First-principles data

Crystal, Space group, System, Functional, Result, measured
YPtAg2, I4/mmm, -, MS1, N(E) within ~0.4 eV of E_F 0.295 states/eV per atom, -
Ti5W, "Cmmm, no. 65", -, GGA-PBEsol, N(E) within ~0.4 eV of E_F 1.508 states/eV per atom, -
α-CdP2, -, "Fe on the Cd site, 25% Fe", TASK, calculated widest DOS gap near the Fermi level E_F 0.914 eV; calculated energy gap between occupied and unoccupied states 0.914 eV, undoped CdP2 (phase not stated): band gap = 1.93 eV (approximate)
LaScGa2(110), "Fm-3m, no. 225", 10.0 Å film, HISS, calculated bandgap energy 0.00 eV, -